First-principles data

[PBEsol] intermetallic CuAl5 in P-3m1, on the lattice of TiAl5: density of states N(E) averaged over approximately EF ± 0.4 eV = 0.382 states/eV per atom
[r²SCAN] AuVO2 in R-3m, no spin: density of states N(E) averaged over approximately EF ± 0.4 eV = 0.678 states/eV per atom
[r2SCAN+rVV10] GaB5N3P3 in Amm2: density of states N(E) averaged over approximately EF ± 0.4 eV = 0.013 states/eV per atom
[PBEsol] hafnium tungsten molybdenum nitride (HfW3Mo2N6) in P-3m1, at 4 GPa: density of states N(E) averaged over approximately EF ± 0.4 eV = 0.386 states/eV per atom
[PBEsol] cubic Ti2MgO4, +2% biaxial strain in the (001) plane: density of states N(E) averaged over approximately EF ± 0.4 eV = 0.583 states/eV per atom, spin polarization ratio near the Fermi energy = 6.55 %, largest single-site spin moment (m_max) = 0.118 Bohr magnetons
[r2SCAN+rVV10] CdZnGeO3 in P4mm: density of states N(E) averaged over approximately EF ± 0.4 eV = 0.121 states/eV per atom
[SCAN] titanium niobium silicide (Ti3NbSi8) in Amm2: density of states N(E) averaged over approximately EF ± 0.4 eV = 0.312 states/eV per atom
[PBEsol] tungsten molybdenum nitride (W3Mo5N8) in P-3m1, -2% uniaxial strain along [1-100]: density of states N(E) averaged over approximately EF ± 0.4 eV = 0.373 states/eV per atom, strain energy = 7.479 meV atom⁻¹, stress along the uniaxial loading direction (positive for tension) = -11.74 GPa
[WC] Al4In2PAs5 in P3m1, +5.4% shear strain between [1-100] and [11-20]: density of states N(E) averaged over approximately EF ± 0.4 eV = 0.307 states/eV per atom
[LDA] intermetallic TiTa3Co8 in P3m1, -1.5% uniaxial strain along [0001]: density of states N(E) averaged over approximately EF ± 0.4 eV = 1.369 states/eV per atom, strain energy = 3.383 meV atom⁻¹, stress along the uniaxial loading direction (positive for tension) = -5.860 GPa
[PBE] Mo3Hf3C4Si2 in P-3m1, on the lattice of Ti3Mo3C4Si2: density of states N(E) averaged over approximately EF ± 0.4 eV = 0.418 states/eV per atom
[LDA] SnSi3C2Ge2 in P3m1, -2% biaxial strain in the (0001) plane: density of states N(E) averaged over approximately EF ± 0.4 eV = 0.162 states/eV per atom, strain energy = 10.35 meV atom⁻¹, half-trace of the in-plane stress tensor (compression negative) = -5.006 GPa
[PBE] Ti3Ta3C4Si2 in P3m1, +0.8% biaxial strain in the (0001) plane: density of states N(E) averaged over approximately EF ± 0.4 eV = 0.377 states/eV per atom, strain energy = 1.677 meV atom⁻¹, half-trace of the in-plane stress tensor (compression negative) = 2.715 GPa
[PBEsol] ScRu2 in P63/mmc, +2.25% biaxial strain in the (10-10) plane, other dimensions held: density of states N(E) averaged over approximately EF ± 0.4 eV = 1.060 states/eV per atom, strain energy = 20.55 meV atom⁻¹, half-trace of the in-plane stress tensor (compression negative) = 9.051 GPa
[AM05] titanium tantalum oxide (TiTaO4) in P-421m, -2.25% biaxial strain in the (001) plane: density of states N(E) averaged over approximately EF ± 0.4 eV = 0.525 states/eV per atom, spin polarization ratio near the Fermi energy = 49.42 %, largest single-site spin moment (m_max) = 0.681 Bohr magnetons, strain energy = 13.63 meV atom⁻¹, half-trace of the in-plane stress tensor (compression negative) = -8.520 GPa
[PBEsol] ZrNi6Si6 in P6/mmm, -0.75% uniaxial strain along [0001]: density of states N(E) averaged over approximately EF ± 0.4 eV = 0.554 states/eV per atom, strain energy = 0.815 meV atom⁻¹, stress along the uniaxial loading direction (positive for tension) = -3.143 GPa
[LAK] tantalum arsenide (Ta2As3) in Pnma: density of states N(E) averaged over approximately EF ± 0.4 eV = 0.443 states/eV per atom
[r²SCAN] GeBiGa3Te7 in P3m1 (remark: doubtful: the average over energy may be far from the value at the Fermi level itself, and can even change the other way): density of states N(E) averaged over approximately EF ± 0.4 eV = 0.287 states/eV per atom
[PBE] lithium oxide (LiO2) in Fd-3m (remark: doubtful): density of states N(E) averaged over approximately EF ± 0.4 eV = 2.164 states/eV per atom
[PBEsol] Y2In3BN6 in Pmm2, at 4 GPa: density of states N(E) averaged over approximately EF ± 0.4 eV = 0.138 states/eV per atom
[r²SCAN] titanium molybdenum rhenium telluride (TiMo2ReTe8) in P-6m2: density of states N(E) averaged over approximately EF ± 0.4 eV = 0.331 states/eV per atom
[PBEsol] ruthenium nitride (Ru8N5) in P4/mmm: density of states N(E) averaged over approximately EF ± 0.4 eV = 1.164 states/eV per atom
[PBEsol] Ti2GeSi3 in C222, +1.8% shear strain between [010] and [001]: density of states N(E) averaged over approximately EF ± 0.4 eV = 0.362 states/eV per atom, strain energy = 1.163 meV atom⁻¹, shear stress = 1.429 GPa
[PBE] iron selenide (Fe3Se4) in C2/m, no spin: density of states N(E) averaged over approximately EF ± 0.4 eV = 0.909 states/eV per atom